Simulation summary

r²SCAN+rVV10 gives a neutral vacancy on the tellurium sublattice in orthorhombic K2CdTe2 (Ibam) a change of the net moment by a vacancy of 0.00 μB.